Calculated properties

## Ca$_2$Ni$_3$CuP$_4$ (P-4m2, tetragonal)
r2SCAN meta-GGA results
ρ × λ (worst axis): 34.8 ×10⁻¹⁶ Ω m²

## Fe$_2$RhPd$_3$ (Cmmm, orthorhombic)
r2SCAN meta-GGA results
magnetic moment at the Fe site: 3.47 μ_B
magnetic moment at the Rh site: 0.94 μ_B